Computed values

Within r2SCAN+rVV10, SrPd5Sn3 in Cmcm, #63 is found to have an enthalpy of formation of -0.6 eV per atom.
CoGa4 in R-3m, #166 was studied in DFT (r2SCAN), where its volume per atom equals 17 Å³/atom.
Within DFT (r2SCAN), the (10-10) surface plane of VRu3 in P63/mmc, #194 is found to have a surface energy of 2.5 J/m2.
BaGeF6 in R-3m, #166 was studied in r2SCAN+rVV10, where its net magnetization equals 0.0 Bohr magnetons per atom.
In3Te4 in R-3m, #166 was studied in r2SCAN+rVV10, where its bulk modulus B0 equals 34 GPa.
Within DFT (r2SCAN), Ta3V2BeSi3 in Pnma, #62 is found to have a calculated density of 9.76 g/cm^3, an energy relative to the most stable decomposition products of 73 meV per atom, an E_coh of 6.22 eV per atom and an electronic DOS g(EF) of 0.45 per eV per atom.
Within r2SCAN+rVV10, GaGeTe in R-3m is found to have a volume per atom of 28 Å³/atom.
Sr16PbBi7PtSc7O48 in P-1, #2 was studied in r2SCANh, where its volume per atom equals 14 Å³/atom.
Within DFT (r2SCAN), the (11-21) surface plane of Hf3Ta2Si3N in P63/mcm, #193 is found to have a surface energy of 2.5 J/m2.
Within DFT (r2SCAN), KAcO in P4/nmm, #129 is found to have a calculated density of 3.55 g/cm^3 and an E_coh of 4.37 eV per atom.
HfZr3TiTcSe12 in P1, #1 was studied in r2SCAN+rVV10, where its enthalpy of formation equals -1.3 eV per atom.
The (100) surface plane of LuScCu4 in F-43m, #216 was studied in BEEF-vdW, on RPBE's structures, where its energy of adsorption Ead of carbon at the BEEF-vdW level equals 1.92 eV.
SrSi6N8 in Pmn21, #31 was studied in DFT (r2SCAN), where its modulus of rigidity equals 106 GPa and its elastic modulus (E) equals 263 GPa.
Within DFT (r2SCAN), SrCe2O4 in Fd-3m, #227 is found to have a volume per atom of 19 Å³/atom.
Within r2SCAN+D4, Bi2Ge3Te6 in C2/m is found to have a calculated density of 6.65 g/cm^3 and an energy relative to the most stable decomposition products of 75 meV per atom. In experiments on Bi2Ge3Te6 (hexagonal, R-3m), the density is 7.15 g/cm³ (experimental density).
Within DFT (r2SCAN), MnFeCo2Ni2GaGe in P-4m2, #115 is found to have an enthalpy of formation of -0.3 eV per atom.
NaTbMgHf2B5 in P-3m1, #164 was studied in r2SCAN+rVV10, where its volume per atom equals 14 Å³/atom.
Sn(SO4)F2 in P4/n, #85 was studied in hybrid DFT (HSE06), where its computed E_gap equals 6.5 eV.
Li4MoO5 in C2/c was studied in r2SCAN+U, where its bulk modulus B0 equals 79 GPa.
Within DFT (r2SCAN), WB2 in R-3m, #166 (species: O2) is found to have an energy release (−ΔE) on reactive uptake of O2 of 8.02 eV per molecule and a first-step gravimetric O2 capacity of 11.7 %.
PbB2O4 in Pccn, #56 was studied in DFT (r2SCAN), where its net magnetization equals 0.0 Bohr magnetons per atom.
Within DFT (r2SCAN), HfPt6Sn in P4/mmm, #123 is found to have a net magnetization of 0.0 Bohr magnetons per atom.
CaMg2Te3 in P63/mmc, #194 was studied in r2SCAN+rVV10, where its volume per atom equals 28 Å³/atom.
Within DFT (r2SCAN), the (511) surface plane of Ba6Lu3Cu4InO10Se4 in Cm, #8 (remark: may be polar) is found to have a surface energy of 0.8 J/m2.
Within DFT (r2SCAN), Co4IrPd4 in I4/mmm is found to have a largest site-resolved magnetic moment of 2.25 μB, a magnetic polarization J of 1.01 T, an abs(P(EF)) of 63 % and a magnetic energy difference ΔE = E_other − EFM (lowest-energy other order) of 16 meV per magnetic atom.
Within r2SCAN+U, the (10-10) surface plane of MoO3 in P31c, #159 is found to have an IP of 8.7 eV. Experiment gives MoO3 (Pnma) an ionisation energy of 9.5 eV.
As2O3 in Pna21, #33 was studied in DFT (r2SCAN), where its modulus of rigidity equals 8 GPa and its elastic modulus (E) equals 20 GPa. Experiment gives As2O3 (amorphous) a shear modulus of 4.5 GPa and a Young's modulus of 11.9 GPa.
The (11-20) surface plane of TiSi15C16 in P3m1, #156 was studied in DFT (r2SCAN), where its surface energy equals 2.7 J/m2.
K2GaAlTeSe3 in Cmmm, #65 was studied in hybrid DFT (HSE06), where its computed E_gap equals 2.8 eV.
Zr5ZnSn3 in Cmcm, #63 was studied in DFT (r2SCAN), where its volume per atom equals 22 Å³/atom.
Within r2SCAN+rVV10, Ta15NbW16O87Te in Cm, #8 is found to have a volume per atom of 16 Å³/atom.
BeSnAs2 in Pna21, #33 was studied in r2SCAN+rVV10, where its volume per atom equals 22 Å³/atom.